Simulation summary

InAlSb2 (Pna21), (110) surface; r2SCAN+rVV10; surface energy 0.58 J/m²
ZrTi2N3 (Immm), (103) surface; r2SCAN; surface energy 1.48 J/m²
Na₂YBiTe₄(1 0 1̄) (P2/m, monoclinic); r2SCAN+rVV10; surface energy 0.41 J/m²
KGd(CO₃)₂(0001) (R3̄, rhombohedral); r2SCAN (remark: may be polar); surface energy 0.80 J/m²
V₂Re(2 1 3) (I4/mmm, tetragonal); LDA; surface energy 3.80 J/m²
TiNbMo (I4mm), (001) surface; r2SCAN; surface energy 1.90 J/m²
V3Ni10Al (C2/m), (112) surface; r2SCAN; surface energy 2.36 J/m²
BaIr₂B₂(0 0 1) (I4/mmm, tetragonal); r2SCAN; surface energy 0.89 J/m²
CsRbC₂O₄(1 0 1) (Pnma, orthorhombic); r2SCAN+rVV10; surface energy 0.31 J/m²
AlSi₂S(0001) (R3̄m, rhombohedral); r2SCAN; surface energy 0.03 J/m²
Mg₉Be(0 1 0) (Pmmn, orthorhombic); r2SCAN; surface energy 0.60 J/m²
Ho₃Er₃Ta₄B₂₀(101̄0) (P6/mmm, hexagonal); LDA; surface energy 3.58 J/m²
tetragonal CsN₃(1 0 1); r2SCAN; surface energy 0.21 J/m²
Zr₂WOs₃(202̄5) (R3̄m, rhombohedral); r2SCAN; surface energy 2.76 J/m²
IrCuGa3 (P3m1), (02-21) surface; r2SCAN; surface energy 1.16 J/m²
hexagonal Co₂Ge(0001) (P6₃/mmc, hexagonal); r2SCAN (remark: perhaps lowered by a distortion); surface energy 1.24 J/m²
AlB2-type TiB₂(101̄2) (P6/mmm, hexagonal); r2SCAN; surface energy 3.91 J/m²
Mg₃₂TeSe₂₅S₆(101̄0) (P6̄m2, hexagonal); r2SCAN; surface energy 0.67 J/m²
MgNb₃₅N₁₈(1 1 1̄) (Cm, monoclinic); r2SCAN; surface energy 2.69 J/m²
SrSi₄O₉(101̄1) (P6̄c2, hexagonal); r2SCAN (remark: perhaps lowered by a distortion); surface energy 1.37 J/m²
Li₁₀Mg(PO₄)₄(0 1 2) (Pm, monoclinic); r2SCAN; surface energy 0.71 J/m²
SrPmCdF₇(101̄0) (P1̄, triclinic); r2SCAN+rVV10; surface energy 0.86 J/m²
HfTaAuN(0001) (P3̄m1, trigonal); r2SCAN; surface energy 1.08 J/m²
Na3MnO4 (Pmn21), (010) surface; r2SCAN; surface energy 0.43 J/m²
Be2GeSiN4 (I-42m), (110) surface; r2SCAN (remark: may be polar); surface energy 3.08 J/m²
V11Se16 (P-1), (110) surface; PBEsol; surface energy 0.60 J/m²
MgZn2-type YRu₂(112̄2); r2SCAN; surface energy 2.05 J/m²
PdAlF₅(1 0 1̄) (C2/c, monoclinic); r2SCAN; surface energy 0.69 J/m²
HfZrO4 (I-4m2), (001) surface; r2SCAN; surface energy 1.35 J/m²
Sc3Hf3Ru8Bi2 (Pm-3m), (110) surface; PBEsol; surface energy 2.02 J/m²
ReOs₃Ir₃(112̄0) (P6₃/m, hexagonal); r2SCAN; surface energy 3.64 J/m²
TaSiAs(1 0 0) (Pnma, orthorhombic); r2SCAN; surface energy 1.77 J/m²